Computed values

- short-circuited ZrB2(0001)/ZrO2(001)/ZrB2(0001) capacitor with a polar Pca2_1 film and B-terminated electrodes, 8 cation layers thick, AlB2-type ZrB2 strained to match the film, abrupt interfaces, single domain, polarization referenced to cubic fluorite: r²SCAN+rVV10 (remark: not checked against measurements) second in-plane principal strain ε2 of the electrode lattice-matched to the film (tension positive) -4.1 %, higher principal misfit strain in the electrode fitted to the film (+ tensile, − compressive) -3.9 %
- an extra Cu atom in amorphous Zr2Al2O7, charge +2, Fermi level at mid-gap, mean over cells' lowest sites: r2SCAN meta-GGA (remark: not checked against measurements; a learned potential made the glass; the glass settled further in some cells) solution energy relative to bulk Cu 1.50 eV, E_sol (ref. free Cu atom) -2.40 eV
- gaseous BCl2(OtBu), name: (tert-butoxy)dichloroborane: binary-encounter-Bethe (BEB) theory on Hartree-Fock orbitals with an ωB97M-V threshold (remark: not checked against measurements) total electron-impact ionization cross section Q_ion(12 eV) 0.121 Å², total electron-impact ionization cross section Q_ion(15 eV) 1.33 Å², total electron-impact ionization cross section Q_ion(20 eV) 5.32 Å², total electron-impact ionization cross section Q_ion(30 eV) 11.6 Å², total electron-impact ionization cross section Q_ion(50 eV) 17.2 Å², total electron-impact ionization cross section Q_ion(70 eV) 18.6 Å²
- gas-phase ion-pair formation e⁻ + CF2CFCF2 → CF2=C=CF2⁺ + F⁻ + e⁻, parent molecule: pentafluoroallyl radical: CCSD(T)//ωB97X-D3(BJ) (remark: not checked against measurements) thermodynamic threshold (T = 0 K) 9.50 eV
- 2H-MoS2 in P63/mmc, interstitial Si: HSE06 hybrid DFT (remark: a lower state may be missing; a further charge may be stable; this method missed its lab check) maximum stable charge state 2 e, lower end of the stable charge-state range -2 e
- H3O⁺-mediated hydrolysis of the Si–C bond of the SiC or SiCO model cluster Si(OH)3-CH2SiH3 in water, 4 additional explicit water molecules, 1 M etchant, direct pathway without adduct formation: ωB97M-V/SMD//B3LYP-D4 (remark: this method missed its lab check; probably too high, as the hydronium must stay beside the bond) electronic energy of the pre-reaction complex with respect to the separated reactants -42.9 kJ mol⁻¹, electronic energy of the first transition state relative to the separated reactants (H transfer) 99.9 kJ/mol, electronic energy of the intermediate relative to the separated reactants (with the bond whole) 79.9 kJ/mol, electronic energy of the second transition state relative to the separated reactants (Si-O forms, Si-C breaks and H transfer) 96.3 kJ/mol, electronic energy of the post-reactive complex measured from the reactants at infinite separation -110.2 kJ mol⁻¹
- amorphous form of InGaZnO4, O atom (bonded to 1 In, 1 Ga and 2 Zn; 2.58 Å from the defect) at an O vacancy holding one H (charge -1; as H on metal; the missing O was bonded to 1 In, 1 Ga and 2 Zn; nearest metals Ga at 2.0 Å, In at 2.1 Å, Zn at 2.3 Å, Zn at 2.4 Å and In at 3.6 Å): HSE06 on r²SCAN geometries (remark: such values missed their lab check; a learned potential made the glass; it may ionize in a larger cell; metals trap two of the electrons, and in HSE06 such forms are almost never as stable as charge +1) oxygen-17 quadrupolar coupling C_Q 2.94 MHz
- amorphous Al2O3/amorphous InGaZnO4 heterostructure, O atom (bonded to 3 Al at 1.78 to 1.89 Å; 2.9 Å from the defect's centre; 5.3 Å into the amorphous Al2O3 from the interface) at an O vacancy with added Cl (charge +1; 5.2 Å into the amorphous Al2O3 from the interface) in a stack: HSE06 hybrid DFT (remark: one small model of the interface) net charge on O from ground-state IAO population analysis -0.88 e
- interstitial H near the interface of amorphous HfO2 on amorphous InGaZnO4, 1.9 Å into the amorphous InGaZnO4 from interface 1, bonded to 1 O at charge +1, bonded to 1 O at charge -1, Fermi level at the VBM of amorphous InGaZnO4, against H2 molecules: HISS (remark: one site in one model; the H stays a proton, with its electrons on the stack's own atoms; not checked against measurements) ΔHf (q = -1) 4.13 eV
- Si0.5Ge0.5(100)(2×1) with one Cl per dimer atom, etch step (*Si)SiCl3 → *SiCl + SiCl2(g) (SiCl2 leaving; once the site has reacted with 2 HCl), simulation cell with a 1.22 nm² cross-section parallel to the surface: HSE06-D3(BJ)//r²SCAN+rVV10 (remark: r2SCAN+rVV10 missed its lab check on desorption; includes the strain of a crowded layer; one random arrangement of the alloy) ΔE to the separated products 1.57 eV, product desorption energy 0.45 eV
- germanium-I, Cl_Ge defect: r2SCAN meta-GGA Cl–Ge nearest-neighbour bond length for charge +1 2.52 Å, distance of the Cl atom from the lattice site, charge +1 0.52 Å, Cl–Ge nearest-neighbour bond length for charge 0 2.55 Å, distance of the Cl atom from the lattice site, charge 0 0.98 Å, Cl–Ge nearest-neighbour bond length for charge -1 2.39 Å, distance of the Cl atom from the lattice site, charge -1 1.44 Å
- an isolated pair of neutral Li and Kr atoms, lowest electronic state found, relative to the separate atoms: scalar-relativistic PBE0 (remark: not checked against measurements) interaction energy at a separation of 0.35 Å 677.2 eV, interaction energy at a separation of 0.4 Å 500.7 eV, interaction energy at a separation of 0.45 Å 373.5 eV, interaction energy at a separation of 0.5 Å 280.8 eV, interaction energy at a separation of 0.6 Å 165.3 eV, interaction energy at a separation of 0.7 Å 104.0 eV
- amorphous SiO2 with 4.1 OH per nm², C atom (in a molecule with no bond to the surface; bonded to 3 H and O) of intact adsorbed Hf(MeCp)2Me(OMe), coverage 0.69 per nm²: r²SCAN on r²SCAN+rVV10 geometries (remark: one small patch, and a learned potential made the glass; the surface is metastable, as it has a lower form) Bader atomic charge q(C) in the electronic ground state 0.49 e, QTAIM charge of C in the presence of the core hole, including the hole's charge -0.57 e, extra electrons in the adsorbate's Bader volumes with the core hole relative to the ground state (overestimate of charge transfer) 0.06
- diamond cubic silicon, Sn_Si-Si_i associate, charge +1, spin 1/2, about Cs symmetry, nucleus: Si with 4 Si at 2.38 to 2.39 Å, 2.77 Å from the atom with the most spin: DD-PBE0 on HSE06 geometries (remark: this charge is never the stable one) spin density integrated over the atom's Voronoi cell 0.016 electrons
- Mo(110) (clean surface), Si atom (in ClH2Si; bonded to 2 H and Cl, and to 3 Mo of the surface) of the adsorbed product of the step SiH2Cl2 → SiH2Cl* + Cl*, 0.89 nm⁻² coverage: RPBE ΔSCF on r²SCAN+rVV10 geometries (remark: not checked against measurements; the product may have lower forms) Si 2p3/2 XPS chemical shift vs. Si bonded to 2 H and 2 Cl in SiH2Cl2 vapor with the adsorbate-free surface's work function added -3.89 eV
- N on O's site in a stack of monoclinic ZrO2(010) between TiN(001) electrodes with 5.5 more O per nm², 10.0 Å from the electrode's outer plane at interface 1, in the monoclinic ZrO2, at a site bonded to 3 Zr, 9.2×10¹³ per cm²: r2SCAN meta-GGA (remark: one site in one model) defect charge state q at the Fermi level of the electrode -1 e, electrons donated by the defect to the electrode (Bader) -0.34, Q_Bader(N) -1.61 e, shortest interatomic distance from the N atom to a bonded neighbor, Zr 1.99 Å